Simulation summary

| compound | symmetry | system | method | remark | isotropic hyperfine constant a_iso of vanadium-51 [MHz] | dipolar ⁵¹V hyperfine coupling T (A∥ = a_iso + 2T) [MHz] |
|---|---|---|---|---|---|---|
| 4H-SiC | P6_3mc | complex formed by an interstitial H atom and a vanadium atom occupying a Si lattice site, 4H polytype, charge 0, spin 1, on the quasi-cubic site of Si, about Cs symmetry, nucleus: V with 1 H at 1.74 Å and 5 C at 1.97 to 2.54 Å, part of the defect and with the most spin | r²SCAN on HSE06 geometries | transition-metal guests' couplings missed their lab check; the orbital term is left out, and may be large | -48.1 | 37.2 |